Compound	System	Theory	Work function Φ [eV]
CsCl-type NiMn	(210) surface plane	r²SCAN	4.16